Simulation summary

| Compound | Symmetry | Theory | Remark | Result |
|---|---|---|---|---|
| Zr63Os | Im-3m | r2SCAN | the magnetic order is undecided | maximum local magnetic moment 0.36 μ_B; magnetic polarization J 0.01 T; absolute DOS spin polarization at E_F 4 % |
| W31Ru | No. 225 | r2SCAN | - | maximum local magnetic moment 0.42 μ_B; magnetic polarization J 0.02 T; absolute DOS spin polarization at E_F 10 %; E(lowest non-FM order) − E(FM) 7 meV per magnetic atom |
| Li4TaO5 | No. 87 | r2SCAN | - | maximum local magnetic moment 0.24 μ_B; magnetic polarization J 0.13 T; absolute DOS spin polarization at E_F 100 %; E(lowest non-FM order) − E(FM) 8 meV per magnetic atom |
| Ag7PbCd4Ge4S16 | No. 1 | r2SCANh | - | maximum local magnetic moment 0.16 μ_B; magnetic polarization J 0.02 T |
| Ti2VO5 | No. 63 | r2SCAN+U | the magnetic order is undecided | maximum local magnetic moment 1.78 μ_B; E(lowest non-FM order) − E(FM) 4 meV per magnetic atom |
| La7Cu16FeO32 | No. 5 | HSE06 | the magnetic order is undecided | maximum local magnetic moment 4.06 μ_B; magnetic polarization J 0.05 T; E(lowest non-FM order) − E(FM) -18 meV per magnetic atom |
| CaFePH | P4/nmm | r2SCAN | - | maximum local magnetic moment 2.46 μ_B; magnetic polarization J 0.00 T; E(lowest non-FM order) − E(FM) -213 meV per magnetic atom |
| Mn2NF | No. 8 | r2SCAN | - | maximum local magnetic moment 3.84 μ_B; magnetic polarization J 0.00 T; absolute DOS spin polarization at E_F 0.00 %; E(lowest non-FM order) − E(FM) -423.2 meV per magnetic atom |
| Hf6Co7Al16 | No. 225 | r2SCAN+rVV10 | - | maximum local magnetic moment 0.73 μ_B; magnetic polarization J 0.17 T; absolute DOS spin polarization at E_F 39 % |
| Ce3In4Ge | No. 140 | r2SCAN+rVV10 | the magnetic order is undecided | maximum local magnetic moment 0.97 μ_B; magnetic polarization J 0.05 T; absolute DOS spin polarization at E_F 9 %; E(lowest non-FM order) − E(FM) -2 meV per magnetic atom |
| CaV3O8 | P21/m | r2SCAN+U | the magnetic order is undecided | maximum local magnetic moment 0.42 μ_B; magnetic polarization J 0.08 T; E(lowest non-FM order) − E(FM) 0.0 meV per magnetic atom |
| Ti5Al2Sn | No. 69 | r2SCAN | the magnetic order is undecided | maximum local magnetic moment 0.77 μ_B; magnetic polarization J 0.00 T; absolute DOS spin polarization at E_F 0.00 %; E(lowest non-FM order) − E(FM) -10 meV per magnetic atom |
| Sc6As2S | No. 12 | r2SCAN | the magnetic order is undecided | maximum local magnetic moment 0.25 μ_B; magnetic polarization J 0.00 T; absolute DOS spin polarization at E_F 0.00 %; E(lowest non-FM order) − E(FM) -4 meV per magnetic atom |
| MnSn15O32 | No. 69 | r2SCANh | the magnetic order is undecided | maximum local magnetic moment 2.66 μ_B; magnetic polarization J 0.06 T |
| Gd7YV8F48 | No. 225 | r2SCAN+U | the magnetic order is undecided | maximum local magnetic moment 6.84 μ_B; magnetic polarization J 0.34 T; E(lowest non-FM order) − E(FM) -2 meV per magnetic atom |
| Sr8Ca15MnSb16 | No. 8 | HSEsol | - | maximum local magnetic moment 4.60 μ_B; magnetic polarization J 0.04 T |